Calculated properties

Within hybrid DFT (HSE06), F on O's site next to a vacancy of Mg in MgO (Fm-3m) (charge +1, spin 1, about Cs symmetry, nucleus: Mg with 6 O at 2.00 to 2.24 Å, 4.8 Å from the atom with the most spin) (remark: HSE06, which gave the structure, may spread the hole too far; the isotropic part lacks core polarization) is found to have a ²⁵Mg isotropic hyperfine coupling constant of 2.86 MHz and an axial component b of the ²⁵Mg hyperfine tensor (A∥ = A_iso + 2b) of -0.38 MHz.
Within PBEsol on HSE06 geometries, the magnesium–arsenic complex (MgSi–AsSi) in 4H-SiC (4H polytype, charge 0, spin 1/2, on the quasi-cubic site of Si and the quasi-cubic site of Si, about C1 symmetry, nucleus: Mg with 4 C at 2.06 to 2.17 Å, part of the defect, 2.17 Å from the atom with the most spin) (remark: the isotropic part lacks core polarization) is found to have a ²⁵Mg isotropic hyperfine coupling constant of 2.04 MHz and an axial component b of the ²⁵Mg hyperfine tensor (A∥ = A_iso + 2b) of -2.69 MHz.